Simulation summary

LAK on r2SCAN geometries predicts that an O atom (bonded to 1 In, 1 Ga and 2 Zn; 3.01 Å from the defect) at an O vacancy with one H 4.8 Å away (charge -1; as H on metal; the missing O was bonded to 1 In and 2 Zn; the metals nearest to the vacant site are In at 1.4 Å, Zn at 2.0 Å, Zn at 2.5 Å, Zn at 3.1 Å and Zn at 3.3 Å) in amorphous In-Ga-Zn oxide (In:Ga:Zn = 1:1:2) (remark: such values missed their lab check; a learned potential made the glass; metals trap two of the electrons, and in HSE06 such forms are almost never as stable as charge +1) has a quadrupole coupling C_Q of ¹⁷O of -2.58 MHz. r²SCAN gives an O atom (bonded to 3 In; 2.89 Å from the defect) at interstitial H (charge +1; as a hydroxyl; nearest metals In at 2.4 Å, In at 2.6 Å, In at 2.7 Å, In at 2.8 Å and In at 3.1 Å) in amorphous In-Ga-Zn oxide (In:Ga:Zn = 10:1:1) (remark: such values missed their lab check; a learned potential made the glass; the sign means little, as η is near 1) a quadrupole coupling C_Q of ¹⁷O of 4.47 MHz and a field-gradient asymmetry η of 0.95. HSE06 on r2SCAN geometries gives an O atom (bonded to 2 Ga and 2 Zn at 1.90 to 2.27 Å) in amorphous oxide of Ga and Zn in the atomic ratio 1:1 (defect-free quenched configuration #7) (remark: such values missed their lab check; a learned potential made the glass) a quadrupole coupling C_Q of ¹⁷O of -3.44 MHz. LAK on r2SCAN geometries predicts that an O atom (bonded to 4 In; 3.49 Å from the defect) at interstitial H (charge -1; as a hydroxyl; nearest metals In at 2.5 Å, In at 2.6 Å, In at 2.7 Å, Ga at 2.8 Å and Ga at 3.1 Å) in amorphous oxide of In and Ga in the atomic ratio 2:1 (remark: such values missed their lab check; a learned potential made the glass; metals trap two of the electrons, and in HSE06 such forms are almost never as stable as charge +1; includes a lasting rearrangement of the glass) has a quadrupole coupling C_Q of ¹⁷O of -2.16 MHz. HSE06 on r2SCAN geometries predicts that an O atom (bonded to 3 In and 1 Zn; 3.69 Å from the defect) at an O vacancy (charge +2; the missing O was bonded to 3 In; nearest metals In at 2.0 Å, In at 2.3 Å, Zn at 3.3 Å, In at 3.3 Å and In at 3.6 Å) in amorphous oxide of In and Zn in the atomic ratio 2:1 (remark: such values missed their lab check; a learned potential made the glass; the structure isn't a minimum in HSE06; includes a lasting rearrangement of the glass) has a quadrupole coupling C_Q of ¹⁷O of -2.42 MHz. r²SCAN gives an O atom (bonded to 1 In, 1 Ga and 1 Zn at 1.81 to 2.06 Å) in non-crystalline In–Ga–Zn oxide with [In]:[Ga]:[Zn] = 1:1:4 (defect-free quenched configuration #5) (remark: such values missed their lab check; a learned potential made the glass) a quadrupole coupling C_Q of ¹⁷O of 4.93 MHz and a field-gradient asymmetry η of 0.43. r²SCAN predicts that an O atom (bonded to 2 In and 2 Zn at 1.99 to 2.27 Å) in amorphous In-Ga-Zn oxide (In:Ga:Zn = 5:1:6) (defect-free, quenched sample 6) (remark: such values missed their lab check; a learned potential made the glass) has a quadrupole coupling C_Q of ¹⁷O of 4.47 MHz and a field-gradient asymmetry η of 0.70. HSE06 on r2SCAN geometries gives an O atom (bonded to 3 Ga; 2.50 Å from the defect) at interstitial H (charge +1; as a hydroxyl; nearest metals Ga at 2.4 Å, Ga at 2.4 Å, Ga at 2.4 Å, Ga at 2.5 Å and Ga at 2.9 Å) in amorphous oxide of Ga and Zn in the atomic ratio 5:1 (remark: such values missed their lab check; a learned potential made the glass) a quadrupole coupling C_Q of ¹⁷O of 6.44 MHz. r²SCAN predicts that an O atom (bonded to 1 In and 2 Ga; 3.02 Å from the defect) at interstitial H (charge -1; as H on metal; nearest metals Ga at 1.6 Å, In at 2.1 Å, Zn at 2.9 Å, Zn at 3.4 Å and Zn at 3.4 Å) in amorphous In-Ga-Zn oxide (In:Ga:Zn = 1:2:1) (remark: such values missed their lab check; a learned potential made the glass; usually not the lowest form at this charge; includes a lasting rearrangement of the glass) has a quadrupole coupling C_Q of ¹⁷O of 3.67 MHz and a field-gradient asymmetry η of 0.74. LAK on r2SCAN geometries predicts that an O atom (bonded to 4 In; 2.99 Å from the defect) at interstitial H (charge +1; as a hydroxyl; nearest metals In at 2.4 Å, In at 2.6 Å, Ga at 2.8 Å, In at 2.8 Å and In at 3.0 Å) in amorphous oxide of In and Ga in the atomic ratio 3:1 (remark: such values missed their lab check; a learned potential made the glass; includes a lasting rearrangement of the glass) has a quadrupole coupling C_Q of ¹⁷O of 1.75 MHz. HSE06 on r2SCAN geometries predicts that an O atom (bonded to 3 In and 1 Ga; to 2 In and 1 Ga without the defect; 2.89 Å from the defect) at interstitial H (charge -1; as a hydroxyl; nearest metals In at 2.5 Å, In at 2.5 Å, Ga at 2.5 Å, Ga at 2.6 Å and In at 2.6 Å) in amorphous oxide of In and Ga in the atomic ratio 1:2 (remark: such values missed their lab check; a learned potential made the glass; metals trap two of the electrons, and in HSE06 such forms are almost never as stable as charge +1) has a quadrupole coupling C_Q of ¹⁷O of 3.05 MHz. r²SCAN predicts that an O atom (bonded to 3 Ga; 2.93 Å from the defect) at interstitial H (charge -1; as a hydroxyl; nearest metals Ga at 2.4 Å, Ga at 2.5 Å, Ga at 2.8 Å, Ga at 3.0 Å and Ga at 3.0 Å) in Ga$_2$O$_3$ (amorphous) (remark: such values missed their lab check; a learned potential made the glass; metals trap two of the electrons; includes a lasting rearrangement of the glass) has a quadrupole coupling C_Q of ¹⁷O of 5.20 MHz and a field-gradient asymmetry η of 0.83. r²SCAN gives an O atom (bonded to 1 In and 3 Zn; 3.79 Å from the defect) at an O vacancy holding one H (charge -1; as H on metal; the missing O was bonded to 2 In and 2 Zn; nearest metals Zn at 2.1 Å, In at 2.2 Å, In at 2.3 Å, Zn at 2.8 Å and Zn at 3.0 Å) in amorphous oxide of In and Zn in the atomic ratio 1:3 (remark: such values missed their lab check; a learned potential made the glass; it may ionize in a larger cell; metals trap two of the electrons, and in HSE06 such forms are almost never as stable as charge +1; the sign means little, as η is near 1) a quadrupole coupling C_Q of ¹⁷O of -3.72 MHz and a field-gradient asymmetry η of 0.92. LAK on r2SCAN geometries gives an O atom (bonded to 2 Ga and 1 Zn; 2.94 Å from the defect) at an O vacancy with one H 3.9 Å away (charge -1; as H on metal; the missing O was bonded to 2 Ga and 1 Zn; the metals nearest to the vacant site are Zn at 1.2 Å, Ga at 1.8 Å, Ga at 2.2 Å, Zn at 3.1 Å and Zn at 3.6 Å) in non-crystalline In–Ga–Zn oxide with [In]:[Ga]:[Zn] = 1:3:2 (remark: such values missed their lab check; a learned potential made the glass; metals trap two of the electrons, and in HSE06 such forms are almost never as stable as charge +1; includes a lasting rearrangement of the glass) a quadrupole coupling C_Q of ¹⁷O of 4.14 MHz. LAK on r2SCAN geometries predicts that an O atom (bonded to 1 In and 2 Ga; to 2 In and 2 Ga without the defect; 3.76 Å from the defect) at interstitial H (charge -1; as a hydroxyl; nearest metals Ga at 2.5 Å, In at 2.6 Å, In at 2.6 Å, Ga at 2.6 Å and In at 3.1 Å) in amorphous In-Ga-Zn oxide (In:Ga:Zn = 3:1:1) (remark: such values missed their lab check; a learned potential made the glass; metals trap two of the electrons, and in HSE06 such forms are almost never as stable as charge +1) has a quadrupole coupling C_Q of ¹⁷O of 4.85 MHz. LAK on r2SCAN geometries predicts that an O atom (bonded to 1 Ga and 2 Zn; to 1 Ga and 3 Zn without the defect; 2.85 Å from the defect) at an O vacancy holding two H (charge 0; as two H on metals; the missing O was bonded to 1 Ga and 3 Zn; nearest metals Ga at 1.8 Å, Zn at 2.0 Å, Zn at 2.7 Å, Zn at 2.8 Å and Zn at 3.1 Å) in amorphous oxide of Ga and Zn in the atomic ratio 1:5 (remark: such values missed their lab check; a learned potential made the glass) has a quadrupole coupling C_Q of ¹⁷O of 2.68 MHz.